Computed values

amorphous In-Ga oxide (In:Ga = 3:1), O atom (bonded to 3 In and 1 Ga at 1.81 to 2.52 Å), defect-free, quenched sample 2
functional: HSE06 on r2SCAN geometries
remark: such values missed their lab check; a learned potential made the glass
¹⁷O NMR quadrupolar coupling parameter C_Q: -3.14 MHz

C [Fd-3m], substitutional Cl atom (Cl_C), 1E20 defects/cc, defect charge +1, free-carrier scattering off
functional: HSE06 (partly with r2SCAN force constants) + T-matrix and Boltzmann transport
remark: the same calculation in r2SCAN missed its lab check on dopants that give free carriers; from a small supercell, whose images affect the defect strongly
average phonon-defect scattering rate at 4 THz due to force-constant changes only: 1.5 ns⁻¹
average phonon-defect scattering rate at 6 THz due to force-constant changes only: 10 ns⁻¹
average phonon-defect scattering rate at 8 THz due to force-constant changes only: 49 ns⁻¹
average phonon-defect scattering rate at 12 THz due to force-constant changes only: 300 ns⁻¹
average phonon-defect scattering rate at 16 THz due to force-constant changes only: 170 ns⁻¹
average phonon-defect scattering rate at 24 THz due to force-constant changes only: 110 ns⁻¹

a-InGaZnO4, Ga atom (bonded to 4 O; 3.81 Å from the defect) at an O vacancy holding two H (charge +2; as one H on metal and a hydroxyl; the missing O was bonded to 3 In and 1 Zn; nearest metals In at 2.0 Å, In at 2.3 Å, In at 2.4 Å, Zn at 2.4 Å and Zn at 3.0 Å)
functional: r2SCAN
remark: not checked against measurements; a learned potential made the glass; without the cell's charged background, about 0.2 eV higher per unit of positive charge; with the core hole its sign may differ
ΔEB(Ga 1s, initial state) with respect to the pristine-film Ga average: 0.31 eV
initial-state Ga 1s core-level binding energy shift relative to the same atom in the defect-free structure: 0.23 eV

amorphous Ga-Zn mixed oxide with a molar Ga-to-Zn ratio of 2:1, O atom (bonded to 2 Ga and 1 Zn; 3.03 Å from the defect) at an O vacancy holding two H (charge +2; as one H on metal and a hydroxyl; the missing O was bonded to 3 Ga; nearest metals Ga at 1.6 Å, Ga at 2.0 Å, Ga at 2.3 Å, Zn at 3.1 Å and Ga at 3.2 Å)
functional: r2SCAN
remark: such values missed their lab check; a learned potential made the glass; the sign means little, as η is near 1
¹⁷O NMR quadrupolar coupling parameter C_Q: -4.69 MHz
asymmetry parameter η of the electric field gradient tensor: 0.95

clean (010)-oriented NiSi surface (Pnma convention, b shorter than a and c), surface Ni atom (bonded to 4 Si, and to Cl of the adsorbate; 0.1 Å above the adsorbate-free surface's top heavy atom; one of 2 alike) beside intact adsorbed MoCl5, at a coverage of 0.89/nm²
functional: PBEsol ΔSCF on r2SCAN+rVV10 geometries
remark: its lab check passed, but had no case like this; the thin slab distorts; the surface is metastable, as it has a lower form; partly dissociated, with a bond stretched by over 18%; at best metastable, as a reacted form is lower
Ni 2p3/2 BE shift from the substrate signal: -0.86 eV

gaseous IrF3Cl⁺, cation of: chlorotrifluoroiridium
functional: ωB97M-V//ωB97X-D3(BJ)
remark: a ground state's spin is unsure
2S+1 (ground state): 1

elementary step Al(CH3)ClI* + * → Al(CH3)Cl* + I* on Al3Ti(110) with Al termination
functional: RPBE//rev-vdW-DF2
Ea from the adsorbed reactant: 0.03 eV
apparent activation barrier, referenced to the gas-phase reactant: -0.96 eV

amorphous InGaZnO_x (In/Ga/Zn molar ratio 1/1/2), hydroxyl's O at interstitial H (charge +1)
functional: LAK on r2SCAN geometries
remark: such values missed their lab check; a learned potential made the glass; some sites include a lasting rearrangement of the glass
¹⁷O NMR quadrupolar coupling magnitude abs(C_Q), averaged over the 6 sites with 1 O–In and 2 O–Zn bonds each: 5.69 MHz

beta-Si3N4 [P63/m], Li on Si's site
functional: r2SCAN with HSE06 band edges
remark: a charge may not be stable; the carriers may be the host's own; the host's gap may be too narrow
E(3+/0) - E_VBM: 0.23 eV
E_CBM - E(3+/0): 5.53 eV

a 5-atom Al cluster on α-cristobalite SiO2(101) with 4.9 single silanols per nm², unreacted with the surface
functional: rev-vdW-DF2
remark: the same calculation in r2SCAN+rVV10 missed its lab check; may include a change of the surface itself; rests on an intact structure that is metastable against reacting with the surface
energy of the heaped or upright form less the flat-lying form: -0.18 eV

zinc blende GeSi, Nb atom occupying a Ge lattice site (Nb_Ge), chemical potentials referenced to the elemental phases
functional: rev-vdW-DF2 with HSE06 band edges
remark: not checked against measurements
defect formation energy at mid-gap: 3.09 eV
defect charge state q (EF at midgap): -1 e

short-circuited metal-ferroelectric-metal capacitor of P4mm BaTiO3(001) with SrO-terminated SrRuO3(001) as the metal, 9 cation planes thick, ending in TiO2, cubic perovskite SrRuO3 strained to fit the film, abrupt single-domain model, polarity named as it started, planes counted from the interface that the polarization points away from
functional: r2SCAN+rVV10
remark: not checked against measurements; the film lost most of its polarization as it relaxed
plane-resolved DOS at E = EF in cation plane no. 7: 0.0035 per eV per cation
plane-resolved DOS at E = EF in cation plane no. 8: 0.0014 per eV per cation
plane-resolved DOS at E = EF in cation plane no. 9: 0.054 per eV per cation

amorphous Ga-Zn mixed oxide with a molar Ga-to-Zn ratio of 1:5, O atom (neighbours Zn at 1.87 Å (which has 4 O), Zn at 1.93 Å (4 O), Zn at 1.97 Å (4 O); 3.6 Å from the defect) at interstitial H (charge 0; as H on metal; nearest metals Zn at 1.7 Å, Zn at 1.7 Å, Ga at 2.9 Å, Zn at 3.0 Å and Zn at 3.1 Å)
functional: LAK on r2SCAN geometries
remark: a learned potential made the glass; the structure isn't a minimum in HSE06; this form is never the stable one in HSE06
contact hyperfine parameter for O-17: -19.1 MHz
oxygen-17 principal hyperfine parameter A of smallest magnitude: -4.0 MHz
principal value of A(¹⁷O) with the second-largest magnitude: -4.3 MHz
largest-magnitude ¹⁷O A-tensor principal component: -48.9 MHz

an isolated pair of neutral Ag and In atoms, lowest electronic state found, the interaction energy over the bare nuclei's repulsion
functional: scalar-relativistic r2SCAN
remark: not checked against measurements
ratio of the interatomic potential to the unscreened nuclear Coulomb repulsion at 1.4 Å: 0.00197
ratio of the interatomic potential to the unscreened nuclear Coulomb repulsion at 1.5 Å: 0.00134
ratio of the interatomic potential to the unscreened nuclear Coulomb repulsion at 1.6 Å: 0.000901
ratio of the interatomic potential to the unscreened nuclear Coulomb repulsion at 1.8 Å: 0.000355
ratio of the interatomic potential to the unscreened nuclear Coulomb repulsion at 2 Å: 8.17e-05
ratio of the interatomic potential to the unscreened nuclear Coulomb repulsion at 2.2 Å: -5.5e-05

H interstitial near the interfaces of HfO2 on SiO2 on Si(001), 6.5 Å into the Si from interface 1, the upper (001) face of Si against SiO2, bonded to 2 Si at charge +1, bonded to 1 Si at charge -1, Fermi level at the VBM of Si, against H2 molecules
functional: HISS
remark: one site in one model; its depth differs with its charge; not checked against measurements
formation energy (q = +1): 0.67 eV

gas-phase reaction Ca(dmap)2 + H2O → Ca(OH)(dmap) + Hdmap, dmap: 1-dimethylamino-2-propoxo
functional: transition-state theory on ωB97M(2)//PBE0-D3(BJ)
remark: not checked against measurements; the saddle lies below the separated products; the reactants first form a complex; the barrier from the reactants' complex may be much higher
log10(k′/s⁻¹), with k′ the pseudo-first-order rate constant at 100 Pa co-reactant and 200 °C: 3.5
log10(k′/s⁻¹), with k′ the pseudo-first-order rate constant at 100 Pa co-reactant and 300 °C: 4.5
log10(k′/s⁻¹), with k′ the pseudo-first-order rate constant at 100 Pa co-reactant and 400 °C: 5.2